Formula, Space group, Case, Method, Theoretical band gap [eV]
NbNi, Pmma, -, PBEsol, 0.00
GeP, -, "2D slab, parallel-stacked bilayer, P on top of Ge", HISS, 1.58
HfSnTe4, P3m1, 1 + 1 superlattice, SOGGA, 0.00
HgP2, P63/mmc, -, r2SCAN, 0.19
MnCo2, Fd-3m, -, r2SCAN, 0.00
FePtNiCu, I-4m2, -, WC, 0.00
ZrTiSe2S2, P2/m, superlattice with a 2 + 2 repeat, HSE06+D3(BJ), 0.65
Po2Bi2S, -, "2D slab, parallel-stacked bilayer, Po on top of S", HSE12, 0.88